First-principles data

crystal; space group; system; method; remark; magnetic moment [μB per atom]
IrPt5Ni3; P31m; -; AM05; -; 0.33
Sr2NiO2F2; #139; -; r2SCAN meta-GGA; -; 0.16
CeZrPd2Sb2; #164; -; r2SCAN meta-GGA; not the ground state; 0.21
PtNO2F6; #65; at a pressure of 1.5 GPa; optB86b-vdW; -; 0.10
MnZn6CoN2; #139; -; TM; doubtful; 0.14
FeAuF6; R-3; on the lattice of RuAuF6; HSE06 hybrid DFT; doubtful; 0.38
V3S2Se4; P-3m1; -; HSE06+D3(BJ); -; 0.35
CrMn2Ni; P4/mmm; -; LAK; -; 2.40
Ca2VO3; #71; -0.8% uniaxial strain parallel to [010]; vdW-DF-cx; -; 0.00
Fe2Ga2S5; #164; +2.4% uniaxial strain parallel to [11-20]; DFT-LDA; not the ground state; 0.82
CoAgCu3; R3m; -; r2SCAN meta-GGA; -; 0.37
orthorhombic CuGeO3; -; -0.5% uniaxial strain parallel to [010]; LDA+U; not the ground state; 0.20
WCo2; #227; -; DFT (PBEsol); -; 0.15
Fe3CoPd2; #123; -; rVV10; -; 1.77
Mn3Co4Ru2Bi3; #44; -; HSE06 hybrid DFT; -; 1.58
MnCoNi4; #25; at a pressure of 10 GPa; r2SCAN meta-GGA; -; 1.36
Ni5Pd; R32; -; HSE06 hybrid DFT; -; 0.76
RuCoPbO6; #149; -; v2-sregTM; -; 0.13
TiVMo2O6; R3; -; r2SCAN meta-GGA; doubtful; 0.10
Ba2V3O9; #4; -; MS-PBEl; -; 0.07
PtNi2Ga; #119; -; LDA (VWN); -; 0.00
MnAu2Ga; #225; +2.4% uniaxial strain parallel to [110]; HISS; -; 1.13
LuMnNO; #123; -; vdW-DF2; not the ground state; 1.16
VZrPtS6; #156; -; DFT (PBEsol); -; 0.12